{"formula": "PtSnSb", "sg": "#198", "xc": "r2SCAN", "heat of formation [eV atom⁻¹]": -0.41}